NiAs-type MoN, +2.25% [1-100]/[11-20] shear strain
functional: PW91
calculated VBM–CBM gap: 0.0 eV
experiment: unstrained MoN (phase not stated): band gap = 0 eV (a metal, no gap)

SiGe7 (P-43m), +1% biaxial strain in the (110) plane
functional: GFN1-xTB (tight binding)
elastic strain energy: 1.962 meV per atom
average in-plane stress (tensile positive): 1.285 GPa

PbSi (F-43m, no. 216)
functional: PBE
D_calc: 6.294 g/cm³
mean nearest-neighbour (NN) spacing: 2.722 angstrom
unit-cell edge length a: 6.285 angstrom
mean Si-site bond distance (CN = 4): 2.722 angstrom

Al3AsSb2 (P3m1, no. 156), (10-10) plane strained biaxially by -2%
functional: revTPSS
electron band mass: 0.14 mₑ